Computed values

B2GP-PLYP-D3(BJ)//ωB97X-D3(BJ) run on the gas-phase dissociative ionization e⁻ + Sn(OtBu)2 → Sn(OtBu)⁺ + OtBu + 2 e⁻ (remark: not checked against measurements) finished: minimum energy thermochemically required for the reaction at 0 K = 9.82 eV
r2SCAN-D4//ωB97X-D3(BJ) run on gas-phase dissociative electron attachment e⁻ + ZnMeEt → ZnEt + CH3⁻ (remark: not checked against measurements) finished: minimum energy thermochemically required for the reaction at 0 K = 2.99 eV
B2GP-PLYP-D3(BJ)//ωB97X-D3(BJ) run on gas-phase electron-impact dissociative ionization CoF2(OH) + e⁻ → OH⁺ + CoF2 + 2e⁻ (remark: not checked against measurements) finished: minimum energy thermochemically required for the reaction at 0 K = 14.82 eV
PBE0-D3(BJ)//ωB97X-D3(BJ) run on the gas-phase dissociative electron attachment e⁻ + SiMe(NH2) → Si(NH2)⁻ + CH3 (remark: not checked against measurements; a ground state's spin is unsure) finished: minimum energy thermochemically required for the reaction at 0 K = 2.91 eV
ωB97M-V//ωB97X-D3(BJ) run on gas-phase ion-pair formation e⁻ + AlCl3(thf) → AlCl2(thf)⁺ + Cl⁻ + e⁻, thf: tetrahydrofuran (remark: not checked against measurements) finished: minimum energy thermochemically required for the reaction at 0 K = 7.41 eV
PBE0-D3(BJ)//ωB97X-D3(BJ) run on gas-phase dissociative ionization e⁻ + InHMe2 → InHMe⁺ + CH3 + 2 e⁻ (remark: not checked against measurements) finished: minimum energy thermochemically required for the reaction at 0 K = 8.85 eV
ωB97M-V//ωB97X-D3(BJ) run on gas-phase dissociative ionization e⁻ + SnCp(OH) → SnCp⁺ + OH + 2 e⁻ (remark: not checked against measurements) finished: minimum energy thermochemically required for the reaction at 0 K = 9.12 eV
PBE0-D3(BJ)//ωB97X-D3(BJ) run on the gas-phase ion-pair formation e⁻ + SiH3Cl → SiH3⁺ + Cl⁻ + e⁻ (remark: not checked against measurements) finished: minimum energy thermochemically required for the reaction at 0 K = 9.24 eV
B2GP-PLYP-D3(BJ)//ωB97X-D3(BJ) run on dissociative electron attachment to gas-phase GeClI3 yielding GeI3⁻ + Cl (remark: not checked against measurements) finished: minimum energy thermochemically required for the reaction at 0 K = -0.22 eV
r2SCAN-D4//ωB97X-D3(BJ) run on gas-phase dissociative ionization e⁻ + SiF3(OtBu) → SiF3 + OtBu⁺ (rearranged) + 2 e⁻ (remark: not checked against measurements) finished: minimum energy thermochemically required for the reaction at 0 K = 11.12 eV
ωB97M-V//ωB97X-D3(BJ) run on gas-phase dissociative electron attachment e⁻ + GeF4(NHMe2) → GeF3(NHMe2)⁻ (as loosely held pieces) + F (remark: not checked against measurements) finished: minimum energy thermochemically required for the reaction at 0 K = 1.97 eV
B2GP-PLYP-D3(BJ)//ωB97X-D3(BJ) run on the gas-phase dissociative electron attachment e⁻ + Mo(NMe2)4 → Mo(NMe2)3⁻ + NMe2 (remark: not checked against measurements; spin-contaminated; an electronic state is unsure) finished: minimum energy thermochemically required for the reaction at 0 K = 3.23 eV
B2GP-PLYP-D3(BJ)//ωB97X-D3(BJ) run on electron-impact ion-pair formation from gas-phase TiCl2Br giving TiClBr⁺ and Cl⁻ (remark: not checked against measurements) finished: minimum energy thermochemically required for the reaction at 0 K = 8.98 eV
ωB97M-V//ωB97X-D3(BJ) run on gas-phase dissociative ionization e⁻ + MoO2Cl(NMe2) → MoOCl(NMe2)⁺ + O + 2 e⁻ (remark: not checked against measurements) finished: minimum energy thermochemically required for the reaction at 0 K = 13.77 eV
B2GP-PLYP-D3(BJ)//ωB97X-D3(BJ) run on gas-phase dissociative ionization e⁻ + Al(EtCp)Me → Al(EtCp) + CH3⁺ + 2 e⁻ (remark: not checked against measurements) finished: minimum energy thermochemically required for the reaction at 0 K = 10.79 eV
r2SCAN-D4//ωB97X-D3(BJ) run on electron-impact ion-pair formation of Mo⁺ and H⁻ from gas-phase MoH (remark: not checked against measurements) finished: minimum energy thermochemically required for the reaction at 0 K = 9.10 eV
PBE0-D3(BJ)//ωB97X-D3(BJ) run on electron-impact ion-pair formation from gas-phase InHBr giving InH⁺ and Br⁻ (remark: not checked against measurements) finished: minimum energy thermochemically required for the reaction at 0 K = 6.97 eV
r2SCAN-D4//ωB97X-D3(BJ) run on the gas-phase dissociative electron attachment e⁻ + RuCp(dmpd) → RuCp⁻ + dmpd, dmpd: 2,4-dimethylpentadienyl (remark: not checked against measurements; the double hybrid and the other functionals disagree; a ground state's spin is unsure) finished: minimum energy thermochemically required for the reaction at 0 K = 4.38 eV
r2SCAN-D4//ωB97X-D3(BJ) run on gas-phase dissociative ionization e⁻ + AlMe2(CH2tBu) → AlMe(CH2tBu)⁺ + CH3 + 2 e⁻ (remark: not checked against measurements) finished: minimum energy thermochemically required for the reaction at 0 K = 9.03 eV
CCSD(T)//ωB97X-D3(BJ) run on gas-phase dissociative electron attachment e⁻ + dmbd → CH3C(CH2)C(CH2)2⁻ + H, parent molecule: 2,3-dimethyl-1,3-butadiene (remark: not checked against measurements) finished: minimum energy thermochemically required for the reaction at 0 K = 3.21 eV
ωB97M-V//ωB97X-D3(BJ) run on gas-phase dissociative electron attachment e⁻ + Si(OH)(OEt) → Si(OEt)⁻ + OH (remark: not checked against measurements) finished: minimum energy thermochemically required for the reaction at 0 K = 5.03 eV
PBE0-D3(BJ)//ωB97X-D3(BJ) run on the gas-phase dissociative electron attachment e⁻ + AsMe2(NCO) → AsMe(NCO) + CH3⁻ (remark: not checked against measurements) finished: minimum energy thermochemically required for the reaction at 0 K = 2.72 eV
r2SCAN-D4//ωB97X-D3(BJ) run on the gas-phase dissociative electron attachment e⁻ + SiCl(NHMe) → SiCl + NHMe⁻ (remark: not checked against measurements) finished: minimum energy thermochemically required for the reaction at 0 K = 3.82 eV
PBE0-D3(BJ)//ωB97X-D3(BJ) run on the gas-phase dissociative ionization e⁻ + B(NH2)2 → B(NH2) + NH2⁺ + 2 e⁻ (remark: not checked against measurements) finished: minimum energy thermochemically required for the reaction at 0 K = 15.26 eV
ωB97M-V//ωB97X-D3(BJ) run on the gas-phase ion-pair formation e⁻ + CrO2Br2 → CrOBr2⁺ + O⁻ + e⁻ (remark: not checked against measurements; unsure, as CCSD(T) disagrees; the double hybrid and the other functionals disagree; spin-contaminated) finished: minimum energy thermochemically required for the reaction at 0 K = 12.30 eV
B2GP-PLYP-D3(BJ)//ωB97X-D3(BJ) run on electron-impact ion-pair formation from gas-phase TiH2 giving TiH⁺ and H⁻ (remark: not checked against measurements) finished: minimum energy thermochemically required for the reaction at 0 K = 8.67 eV
B2GP-PLYP-D3(BJ)//ωB97X-D3(BJ) run on dissociative electron attachment to gas-phase GeClBr3 yielding GeClBr2⁻ + Br (remark: not checked against measurements) finished: minimum energy thermochemically required for the reaction at 0 K = -0.69 eV
r2SCAN-D4//ωB97X-D3(BJ) run on gas-phase dissociative electron attachment e⁻ + GaMe(SiMe3) → Ga(SiMe3) + CH3⁻ (remark: not checked against measurements) finished: minimum energy thermochemically required for the reaction at 0 K = 2.00 eV
B2GP-PLYP-D3(BJ)//ωB97X-D3(BJ) run on gas-phase dissociative electron attachment e⁻ + NiCpF → NiF⁻ + Cp (remark: not checked against measurements; a ground state's spin is unsure) finished: minimum energy thermochemically required for the reaction at 0 K = 2.24 eV
CCSD(T)//ωB97X-D3(BJ) run on the gas-phase dissociative ionization e⁻ + SiFCl2Br → SiCl2Br⁺ + F + 2 e⁻ (remark: not checked against measurements) finished: minimum energy thermochemically required for the reaction at 0 K = 14.34 eV
CCSD(T)//ωB97X-D3(BJ) run on gas-phase dissociative ionization e⁻ + Ti(OMe)3 → Ti(OMe)2⁺ + OCH3 + 2 e⁻ (remark: not checked against measurements) finished: minimum energy thermochemically required for the reaction at 0 K = 11.21 eV
PBE0-D3(BJ)//ωB97X-D3(BJ) run on the gas-phase dissociative ionization e⁻ + NiOCl → NiCl + O⁺ + 2 e⁻ (remark: not checked against measurements) finished: minimum energy thermochemically required for the reaction at 0 K = 17.34 eV